First-principles data

Calculations on a Ga atom (bonded to 4 O; 3.51 Å from the defect) at an O vacancy (charge 0; the missing O was bonded to 1 In, 1 Ga and 2 Zn; nearest metals Ga at 1.5 Å, Zn at 1.7 Å, In at 2.3 Å, Zn at 2.6 Å and Zn at 3.3 Å) in a-InGaZnO$_{4}$ with r²SCAN (remark: not checked against measurements; a learned potential made the glass; with the core hole its sign may differ) yield an initial-state ΔBE(Ga 1s) vs. the Ga mean in the defect-free film of -0.17 eV and an initial-state Ga 1s core-level binding energy shift relative to the same atom in the defect-free structure of 0.03 eV.